With r2SCAN, we obtain for substitutional Te on the Cu site (TeCu) in LTO La2CuO4 (sublattice concentration 1/4) a substitution energy of 3.00 eV.
With r2SCAN, we obtain for substitutional Bi on the Ge site (BiGe) (site 3 of 3) in SnGe3SeTe3 (space group Cm) (sublattice concentration 1/18) (remark: doubtful) a substitution energy of 0.27 eV.
With MS1, we obtain for S substituting for O (site 5 of 6) in SrNb2O6 (space group P21/c) (1 in 24) (remark: doubtful: it includes the strain energy of another functional's geometry) a substitution energy of 3.91 eV.
Calculations on substitutional W on the Ti site (WTi) (site 1 of 2) in Ti2NbMo3N6 (space group R3) (sublattice concentration 1/8) with WC (remark: doubtful: it includes the strain energy of another functional's geometry) yield a substitution energy of 2.66 eV.